{"formula": "Na3Li3CoCl8", "sg": "R-3m", "xc": "HSE", "maximum absolute local magnetic moment on Co (atomic-sphere integration) [μB]": 2.70}
{"formula": "ordered Mg0.5Zn0.5MnO3", "sg": "R3", "xc": "r2SCAN+U", "m* of holes parallel to the (001) plane [m₀]": 3.9, "hole effective mass along [001] [m₀]": 4.0}